With r2SCAN, we obtain for a defect pair of interstitial H and Te incorporated on the As sublattice in zincblende aluminum arsenide in No. 216 (charge 0, atom: Te with 4 Al at 2.66 to 3.13 Å, part of the defect) a net Bader charge on Te in the ground state of -1.36 e.